First-principles data

Task: estimate the r2SCAN+rVV10 result for the etch step F2(g) → F (on a further Si and a further Si) + F (on a further Si), with the surface's Si-Si and Si-Si parted (the first reaction of F2 near the Si-O back bond of (*O)(*Si)(*SiH)SiH; O inserted in one of its back bonds) on Si(100)(2×1) with two H atoms per dimer (one on each Si) (1.18 nm² cell).
Answer: ΔZPE of reaction, from isolated reactants to product 0.05 eV

Task: estimate the r2SCAN+rVV10 result for the reaction PH* → P* + H* (decomposition of an adsorbed fragment; the group's H moves to a surface Si atom that is two bonds from its site) bridging the two atoms of one dimer (Si and Si) on otherwise clean 2×1 surface of fully strained Si0.5Ge0.5(001) on Si, in-plane strain −2.0% (2.36 nm² cell) (remark: one random arrangement of the alloy; the path was followed in a higher electronic state).
Answer: zero-point energy correction to the reaction energy 0.00 eV